Simulation summary

Task: estimate the HISS result for vacant O site in amorphous In–Ga oxide (In:Ga = 1:2) (32 sampled electron trap sites, EF at the CBM) (remark: a learned potential made the glass; not checked against measurements).
Answer: fraction of sites with thermodynamically stable charge state 0 69 % and fraction of sites with thermodynamically stable charge state +2 31 %